formula, case, method, shortest bond from adsorbate Mo to surface Ti [Å]
Mo(CO)6 on pristine TiN(111) with an outermost Ti layer, associative (non-dissociative) adsorption at 1.08 nm⁻², rev-vdW-DF2, 2.68